Simulation summary

According to r2SCAN+rVV10, bis(cyclopentadienyl)ruthenium adsorbed on Cl- and NH-capped β-Si3N4(0001) (6.0 and 6.0 sites/nm², respectively) (1.50 nm² of surface per supercell) has a closest H···Cl contact, H of the molecule to Cl of the surface of 2.83 Å and a sum of the Bader net atomic charges over the adsorbed molecule of 0.00 e.